First-principles data

- reaction (CH3)2NNH2* → N(CH3)2* + NH2* on Mo(110) precovered with 1.1 PhMe per nm², supercell area of 1.75 nm²: RPBE//rev-vdW-DF2 activation barrier from the adsorbed reactant 0.32 eV
- β-Si3N4(0001) with 6.0 NH2 and 6.0 NH per nm² after 6.0 NH2 per nm² were exchanged for Cl, one impact of a neutral 50 eV Ar atom, θ = 0°, impact point 0.1 Å from the uppermost Si atom, impact parameter 1.00 Å to an Cl at +1.7 Å and 0.10 Å to an Si at −0.1 Å relative to the top, Ts = 0 K: r2SCAN molecular dynamics (remark: not checked against measurements; one trajectory, not a mean) kinetic energy of the reflected Ar 3.05 eV, share of its energy that the reflected Ar keeps 6.1 %, kinetic energy of the Cl ejected from the front 4.56 eV, exit angle of the Cl ejected from the front (from the normal) 45 degrees, exit angle of the reflected Ar (from the normal) 26 degrees, scattering angle of the reflected Ar (from its incident direction) 154 degrees
- SiH2(NEt2)2 adsorbed on bare Pd(111), adsorbed as the whole molecule, 0.61 per square nanometre: vdW-DF2 (remark: the same calculation in r2SCAN+rVV10 missed its lab check; at best metastable, as a reacted form is lower in r2SCAN+rVV10) adsorption energy (negative if bound) -1.00 eV
- 2H-AlN, Zn(Al)-Mg(Al) associate, charge +1, spin 3/2, about C1 symmetry, nucleus: N with 2 Al at 1.87 Å, 1 Zn at 2.00 Å and 1 Mg at 2.04 Å, 3.31 Å from the atom with the most spin: r2SCAN on HSE06 geometries (remark: the ground state is unsure; in a test radical the isotropic part was over 25% off the all-electron value) isotropic ¹⁴N hyperfine coupling a 9.45 MHz, axial ¹⁴N hyperfine coupling b (A∥ = a + 2b) 7.63 MHz
- water-driven breaking of the B-O bond in [BF3-OSiH3]⁻ in aqueous solution, with the anion as a cluster model of borosilicate glass, pure water, 3 explicit water molecules added, direct reaction, no adduct formed: ωB97M-V/SMD//B3LYP-D4 (remark: this method missed its lab check; the change with temperature is unreliable) Gibbs energy barrier at 80 °C (largest rise from the reactants or any minimum reached first) 164.8 kJ/mol, log10 of the Eyring rate per bond in s⁻¹ (80 °C, in pure water) -11.5, Gibbs energy barrier at 160 °C (largest rise from the reactants or any minimum reached first) 174.9 kJ/mol, log10 of the Eyring rate per bond in s⁻¹ (160 °C, in pure water) -8.1
- ZrSiO4 (I41/amd), interstitial H, charge 0, spin 1/2, about C1 symmetry, nucleus: O with 1 Si at 1.64 Å and 2 Zr at 2.19 to 2.31 Å, 4.02 Å from the atom with the most spin: r2SCAN on HSE06 geometries (remark: this charge is never the stable one; in a test radical the isotropic part was over 25% off the all-electron value) isotropic ¹⁷O hyperfine coupling a -4.93 MHz, axial ¹⁷O hyperfine coupling b (A∥ = a + 2b) -0.22 MHz
- OH-terminated amorphous InGaZnO4 (6.9 OH nm⁻²), Cl atom (in Cl4Ta; bonded to Ta) of reacted TaCl5 (split into Cl4Ta (on In and O) and Cl (on Ga)), coverage 0.86 × 10¹⁴ cm⁻²: PBEsol ΔSCF on r2SCAN+rVV10 geometries (remark: not checked against measurements; one small patch, and a learned potential made the glass; the surface is metastable, as it has a lower form; other products may be lower) core-level Cl 2p3/2 binding-energy shift (relative to Cl bonded to Ta in gaseous TaCl5, a mean over 5 such atoms) -3.00 eV
- Mo solute atom at the Σ3 (111) symmetric tilt grain boundary about [1-10] in fcc Ir, substitutional solute on the Ir sublattice at the boundary plane, 0.77 nm²/solute: r²SCAN (remark: this method missed its lab check) segregation energy from a substitutional site in bulk Ir (negative if bound) -0.07 eV
- gaseous Co(cod), name: (1,5-cyclooctadiene)cobalt: ωB97M-V//ωB97X-D3(BJ) (remark: not checked against measurements; the ion is at best metastable; spin-contaminated; a ground state's spin is unsure) adiabatic electron affinity -0.01 eV
- pristine Cu(111) after an uptake of 6.1 O atoms nm⁻², recoil ejection of Cu from the surface, out-of-plane outward kick to Cu, surface bonds 9 Cu-Cu and 1 Cu-O, 1.13 Å below the highest atom, 0.66 nm² cell, T 0 K: r2SCAN molecular dynamics (remark: this method missed its lab check on differences between elements' cohesive energies; it probably has to squeeze past another atom) threshold recoil energy 6.96 eV, ratio of the threshold recoil energy to the frozen-atom removal energy 1.35
- zinc blende GaAs, B(Ga)-As(Ga) associate, charge +1, spin 1/2, about Cs symmetry, nucleus: Ga with 4 As at 2.45 to 2.46 Å, 10.52 Å from the atom with the most spin: PBEsol on HSE06 geometries net spin on the atom (in its Voronoi cell) 0.010 electrons
- interstitial F at the metastable form of the coincidence interface of C54 TiSi2(001) with N-terminated wurtzite AlN(000-1), one solute atom per 0.79 nm², matched at 4:9 surface cells, rotated by 0.1°, AlN strained by 2.5% and 1.9%, with a the shortest axis and c the longest: GGA-PBEsol (remark: the same calculation in r2SCAN missed its lab check; an idealized interface, with no sites tried inside the AlN; the clean interface may be only metastable; a lower, rearranged form on a fracture surface isn't counted; the conductor would break within itself first; the fracture surfaces are metastable; includes a transfer of charge that parted faces wouldn't have) Rice-Wang change in the work of separation per solute atom (negative if embrittling) (solute on the AlN fracture surface) 1.77 eV
- alpha-quartz GeO2 (P3121), Hf on Ge's site next to P on Ge's site, charge +1, atom: P with 4 O at 1.52 to 1.55 Å, part of the defect: r²SCAN Bader charge of P (ground state) 3.82 e
- amorphous In-Ga-Zn oxide (In:Ga:Zn = 3:1:1), O atom (bonded to 1 In, 1 Ga and 1 Zn; 1.65 Å from the defect) at interstitial H (charge +1; as a hydroxyl; nearest metals Zn at 2.2 Å, In at 2.4 Å, In at 2.6 Å, Ga at 2.6 Å and In at 2.9 Å): HSE06 on r2SCAN geometries (remark: such values missed their lab check; a learned potential made the glass) quadrupole coupling C_Q of ¹⁷O -4.66 MHz
- amorphous In-Zn oxide (In:Zn = 1:3), Zn atom (with a share of the trapped electrons; neighbours O at 1.90, 2.01 and 2.10 Å; nearest metal Zn at 2.49 Å; 4.36 Å from the defect) at interstitial H (charge -1; as a hydroxyl; nearest metals Zn at 2.2 Å, Zn at 2.4 Å, Zn at 2.5 Å, Zn at 2.5 Å and Zn at 2.6 Å): LAK on r2SCAN geometries (remark: such values missed their lab check; a learned potential made the glass; it may ionize in a larger cell; metals trap two of the electrons, and in HSE06 such forms are almost never as stable as charge +1) quadrupole coupling C_Q of ⁶⁷Zn 21.9 MHz, field-gradient asymmetry η 0.67
- Ta (Im-3m), kink in a ledge lying along [1-11] on the (110) surface plane, Ta atom with coordination number 13 (cutoff 3.41 Å) on the unreconstructed (15 10 -3) vicinal surface, kink spacing 10.4 Å, terrace width 9.1 Å: GGA-PBEsol outward displacement from the bulk site (normal to the vicinal surface) -0.09 Å, mean change in its bond lengths from the bulk -1.1 %, centre of its occupied d states (relative to the Fermi level) -1.84 eV
- reaction SiHCl3* → SiHCl2* + Cl* on Si-terminated PtSi(011) (axes b < a < c) precovered with 6.3 Cl per nm², supercell area of 1.58 nm²: r2SCAN+rVV10//rev-vdW-DF2 (remark: the same calculation in rev-vdW-DF2 missed its lab check on clean surfaces' barriers; the barrier may be too high, as the path starts above the reactants' lowest state; the surface itself rearranges; the clean surface's value is doubtful; it binds differently on the clean surface) energy of the transition state less that on the clean surface, both relative to the gas 2.05 eV
- OsSi (Pm-3m), free-standing 0.94 nm diameter [100] nanowire, 16 atoms per repeat, as Os8Si8: r²SCAN (remark: magnetic here, unlike the bulk, perhaps spuriously; functionals differ widely on its moments; its moments gain little, and may vanish with more k-points) largest atomic magnetic moment 0.13 μB, lowest atomic magnetic moment (negative if opposed to the largest) -0.01 μB, net sum of the atomic magnetic moments (per 16-atom cell) 0.80 μB
- Ru diffusion along the coincident-site Rh(111)/TaN(0001) heterointerface (Ta-terminated, WC-type TaN), 16:13 supercell match, relative rotation 13.9°, with the strain (1.5% and 1.5%) applied to TaN: RPBE (remark: the same calculation in r2SCAN missed its lab check; an idealized interface) activation energy including any defect formation (along [-101]) 2.79 eV, activation energy including any defect formation (along [1-21]) 2.79 eV
- amorphous In-Zn oxide (In:Zn = 1:5), O atom (bonded to 1 In and 3 Zn; 3.81 Å from the defect) at an O vacancy holding two H (charge 0; as two H on metals; the missing O was bonded to 2 In and 2 Zn; nearest metals Zn at 2.1 Å, Zn at 2.1 Å, In at 2.2 Å, In at 2.8 Å and Zn at 3.2 Å): HSE06 on r2SCAN geometries (remark: such values missed their lab check; a learned potential made the glass) quadrupole coupling C_Q of ¹⁷O 2.04 MHz
- diamond(111), with one H on each top C atom, after replacing 4.6 H per nm² by F, 0.88 nm² supercell: r2SCAN+rVV10 (remark: this method missed its lab check on level shifts) shift of the vacuum level from the unmodified surface (against the potential deep in the slab) 1.31 eV
- non-crystalline In-Ga oxide of metal composition In:Ga = 1:5, In atom (with a share of the trapped electrons; neighbours O at 2.17, 2.21, 2.24, 2.32 and 2.33 Å; nearest metal Ga at 2.66 Å; 1.94 Å from the defect) at an O vacancy holding one H (charge -1; as H on metal; the missing O was bonded to 1 In and 2 Ga; nearest metals Ga at 1.7 Å, In at 1.9 Å, Ga at 2.1 Å, Ga at 3.1 Å and Ga at 3.6 Å): r2SCAN ΔSCF (remark: not checked against measurements; a learned potential made the glass; metals trap two of the electrons, and in HSE06 such forms are almost never as stable as charge +1; without the cell's charged background, about 0.2 eV higher per unit of positive charge) core-level In 3d binding-energy shift (relative to its element's mean in the defect-free film) -0.37 eV
- amorphous In-Ga-Zn-O (In:Ga:Zn = 4:2:3), O atom (bonded to 1 In, 1 Ga and 1 Zn; 3.24 Å from the defect) at an O vacancy with one H 2.7 Å away (charge -1; as H on metal; the missing O was bonded to 1 In, 1 Ga and 1 Zn; the metals nearest to the vacant site are Zn at 1.8 Å, In at 1.8 Å, In at 2.8 Å, In at 2.9 Å and Ga at 3.1 Å): LAK on r2SCAN geometries (remark: such values missed their lab check; a learned potential made the glass; metals trap two of the electrons, and in HSE06 such forms are almost never as stable as charge +1) quadrupole coupling C_Q of ¹⁷O 3.75 MHz
- the reaction SiH3Cl* → SiH2Cl* + H* on Si-terminated tetragonal WSi2(112) precovered with 16.9 F per nm², 1.24 nm² cell: harmonic transition-state theory on r2SCAN+rVV10//rev-vdW-DF2 (remark: the same calculation in rev-vdW-DF2 missed its lab check on clean surfaces' barriers; the surface itself rearranges; the layer has a lower arrangement that the search missed; the barrier may be too high, as the path starts above the reactants' lowest state; the layer rearranges into a higher form than its reference, and a lower one may exist; may include a further rebuilding of the surface) log10 of the forward rate constant in s⁻¹ (200 °C) -14.5, log10 of the forward rate constant in s⁻¹ (300 °C) -10.1, log10 of the forward rate constant in s⁻¹ (400 °C) -6.9
- cleavage of Si-C in SiF3-CH2F(aq) under acid hydrolysis by H3O⁺, cluster model of an as-deposited or plasma-exposed low-k dielectric film, associative attack at 1 molar etchant, with 3 more water molecules included explicitly: DLPNO-CCSD(T)/CBS//B3LYP-D4 plus ωB97M-V/SMD solvation (remark: this method missed its lab check; the change with temperature is unreliable; probably too high, as the hydronium must stay beside the bond) log10 of the Eyring rate per bond in s⁻¹ (80 °C, 1 mol/L of etchant) -16.2, log10 of the Eyring rate per bond in s⁻¹ (160 °C, 1 mol/L of etchant) -12.9
- amorphous Ga-Zn oxide (Ga:Zn = 1:1), O atom (bonded to 2 Ga and 1 Zn; 3.23 Å from the defect) (the lower in coupling of 2 such) at an O vacancy with one H 2.4 Å away (charge -1; as H on metal; the missing O was bonded to 1 Ga and 2 Zn; the metals nearest to the vacant site are Ga at 1.4 Å, Zn at 1.6 Å, Zn at 1.7 Å, Ga at 3.3 Å and Ga at 3.4 Å): r²SCAN (remark: such values missed their lab check; a learned potential made the glass; metals trap two of the electrons) quadrupole coupling C_Q of ¹⁷O 4.88 MHz, field-gradient asymmetry η 0.37
- SiO2(101) (α-cristobalite, 4.9 single silanols/nm²), band of the Si-O stretch of O bonded to Hf and Si (mixed with the Hf-O stretch of O bonded to Hf and Si; one mode per cell) at the reacting site after the step O-H* + HfI4 → O-HfI3* + HI, 1.6 nm² surface cell: r2SCAN+rVV10 (remark: the product may have lower forms) mean length of the stretching bonds 1.622 Å, Cartesian force constant between the bond's two atoms (along the bond) 22.3 eV/Å², share of the named motion in the band 51 %
- cubic Y2O3 (Ia-3), Ge on Y's site next to a vacancy of O, in its lowest form at each charge: HSE (remark: not checked against measurements) transition level above the valence band top at a hydrostatic volume change of -1.5% (+1/-1) 4.399 eV, transition level above the valence band top at a hydrostatic volume change of +1.5% (+1/-1) 4.280 eV, transition level above the valence band top at -2% biaxial strain in the (001) plane in the most favourable orientation (+1/-1) 4.404 eV, transition level above the valence band top at +2% biaxial strain in the (001) plane in the most favourable orientation (+1/-1) 4.240 eV, transition level above the valence band top at -1% strain under uniaxial stress along [110] in the most favourable orientation (+1/-1) 4.338 eV, transition level above the valence band top at +1% strain under uniaxial stress along [110] in the most favourable orientation (+1/-1) 4.310 eV
- amorphous In-Zn oxide (In:Zn = 2:1), In atom (bonded to 5 O; to 6 O without the defect; 2.36 Å from the defect) at an O vacancy (charge 0; the missing O was bonded to 4 In; nearest metals In at 1.4 Å, In at 2.0 Å, In at 2.4 Å, In at 2.8 Å and Zn at 3.7 Å): r²SCAN (remark: such values missed their lab check, which had only other elements; a learned potential made the glass) quadrupole coupling C_Q of ¹¹⁵In -129 MHz, field-gradient asymmetry η 0.71
- amorphous In-Ga-Zn oxide (In:Ga:Zn = 1:1:2), O atom (bonded to 2 Ga and 1 Zn; 1.67 Å from the defect) at interstitial H (charge -1; as a hydroxyl; nearest metals Zn at 2.4 Å, Zn at 2.5 Å, Zn at 2.5 Å, Ga at 2.5 Å and Zn at 2.9 Å): HSE06 on r2SCAN geometries (remark: such values missed their lab check; a learned potential made the glass; it may ionize in a larger cell; metals trap two of the electrons, and in HSE06 such forms are almost never as stable as charge +1) quadrupole coupling C_Q of ¹⁷O 4.62 MHz
- clean W(110) surface, Cl atom (bonded to 3 W of the surface; one of 4 alike) of reacted SnCl4 (split into Sn (on W) and 4 × Cl (on W)), coverage 0.88 × 10¹⁴ cm⁻²: r2SCAN+rVV10 (remark: other products may be lower) shortest bond length Cl-W (to the surface) 2.49 Å, longest bond length Cl-W (to the surface) 2.59 Å, height above the adsorbate-free surface's top heavy atom 1.9 Å
- fluorinated α-Al2O3(0001), with 10.2 F per nm², reaction Al* + 3 F* + 3 H(Me2amd)(g) → Al vacancy + Al(Me2amd)3(g) + 3 HF(g) (Me2amd = N,N'-dimethylacetamidinate) at a top Al atom (originally bonded to 3 F and 3 O), in a rebuilt form of the surface, 1.37 nm² cell: ωB97M-V//r2SCAN+rVV10 (remark: r2SCAN+rVV10 missed its lab check on which materials etch; the surface has many rebuilt forms, and lower ones may exist) overall reaction energy per atom removed 5.60 eV